Computed values

Calculations on rhombohedral ordered In₀.₅Al₀.₅Sb (R3m) (+6.75% shear strain between [1-100] and [0001]) with HSE06@PBE yield a calculated smallest valence-to-conduction band gap at the same k-point of 0.505 eV. With PBEsol, we obtain for tetragonal CuRu₄Ta₂Ti₃ (P4mm) (+0.8% biaxial strain in the (001) plane) a lattice parameter a of 3.080 Å, a lattice parameter c of 15.50 Å, a crystallographic density Dx of 10.99 g/cm3, an average nearest-neighbour interatomic distance of 2.650 Å, a shortest Ru–neighbor distance in the first coordination shell of 2.626 Å and a maximum distance from Ru to its first-shell neighbors of 3.395 Å. With r2SCAN, we obtain for trigonal Cd₆S₂Se₃Te (P3m1) (remark: doubtful: it includes the strain energy of another functional's geometry) a formation energy from the elements of -0.72 eV/atom. Calculations on tetragonal MnZnCaO₄ (I4mm) with PBEsol yield a crystallographic density Dx of 4.963 g/cm3, an average nearest-neighbour interatomic distance of 1.896 Å, a lattice parameter a of 3.642 Å, a lattice parameter c of 11.32 Å and an average Zn-site bond length (first coordination sphere) of 1.925 Å. Calculations on Pb4SSeTe2 (Pmm2) (+1.6% biaxial strain in the (001) plane) with PBE yield a calculated bandgap of 0.46 eV. Experimentally, unstrained HfTiO4 (Pbcn) has a density of 7.21 g/cm³. Calculations on HfTiO4 (Cm) (+2% biaxial strain in the (010) plane) with r2SCAN yield a lattice parameter a of 12.99 Å, a lattice constant b of 3.804 Å, a lattice parameter c of 6.882 Å, a crystallographic density Dx of 5.936 g/cm3, an average nearest-neighbour interatomic distance of 1.912 Å and a shortest O–neighbor distance in the first coordination shell of 1.747 Å. With PBEsol, we obtain for tetragonal NiLa₂SiS₆ (P4/mmm) (at 10 GPa) a volume change of -8.016 %. Calculations on a sheet of ZrSnSe4 (+4.8% uniaxial strain in its plane, at right angles to a shortest lattice vector) with PET-MAD-S 1.6 (machine-learned potential) yield an E(ε) − E(0) of 15.13 meV atom⁻¹ and a uniaxial membrane stress (negative in compression) of 2.350 N/m.